When B3 zirconium monocarbide is calculated with WC (remark: doubtful: it includes the strain energy of another functional's geometry), the total energy with respect to the NaCl-type structure is 691.4 meV/atom.
We ran MACE-MPA-0 (machine-learned potential) on the barium hafnium titanium oxide Ba₃HfTi₂O₉ (space group No. 65) (-1% uniaxial strain along [100]) and found that its E_strained − E_unstrained is 1.120 meV/atom and its uniaxial normal stress (compression negative) is -2.639 GPa.
When ZrMoMn2Ru4 (space group R-3m) (-0.75% biaxial strain in the (0001) plane) is calculated with LDA, the net magnetic moment μ is 0.97 μB per atom.
We ran PET-OMat-S (machine-learned potential) on the titanium vanadium oxide TiVO₄ (space group No. 119) (started as F222) and found that its energy difference ΔE with respect to the I-4m2 phase is -0.30 meV/atom.
We ran AM05 on VSi (space group Cmmm) and found that its calculated band-gap energy is 0.00 eV.
We ran revPBE on In3GaN4 (space group Pm) (remark: doubtful: so small a gap may close between the k-points) and found that its calculated band-gap energy is 0.10 eV.
We ran PET-OMAD-S (machine-learned potential) on Al₅As₂P₂Sb (space group No. 119) and found that its E_form is -0.39 eV atom⁻¹.
We ran MACE-MPA-0 (machine-learned potential) on O₁₂SeTe₃ (space group No. 83) and found that its V/N is 12.9 Å^3/atom.
We ran PBE on ordered Mg₀.₅Zn₀.₅O (space group No. 31) (+3% uniaxial strain along [010]) and found that its longest O bond length in the first coordination shell is 2.059 angstrom and its avg. transverse strain εT is -1.097 %.
When Ni₂CuSn intermetallic (space group No. 40) (-2.4% biaxial strain in the (001) plane) is calculated with PBEsol, the electronic density of states near the Fermi level (within about 0.2 eV) is 0.568 states/eV per atom, the E_strained − E_unstrained is 12.41 meV/atom and the mean in-plane stress σ∥ (positive = tensile) is -6.375 GPa.
We ran PBEsol on wolframite indium tantalate (space group No. 13) (on the lattice of YTaO4) and found that its calculated band-gap energy is 3.15 eV.
We ran PBEsol on CNa₄SSr (space group No. 187) and found that its E_form is 0.11 eV atom⁻¹.
When AsB₂Ga₂N₃ (space group No. 25) is calculated with GLLB-SC (remark: doubtful), the direction-averaged hole mass mh (harmonic mean) is 0.397 mₑ.
When KNaFeF4 (space group Amm2) is calculated with PBEsol, the density is 3.119 g/cm3, the mean distance to the closest neighbouring atom is 2.118 angstrom, the lattice parameter a is 5.843 angstrom, the b lattice parameter is 5.843 angstrom, the cell parameter along the c axis is 12.10 angstrom and the mean distance between the iron site and the 6 closest atoms is 2.036 angstrom.
When B₂N₃Sc (space group No. 8) is calculated with PBE+D3(BJ), the V/N is 8.5 Å^3/atom.
We ran MACE-MPA-0 (machine-learned potential) on TaVC2 (space group P-6) and found that its bulk modulus is 230 GPa.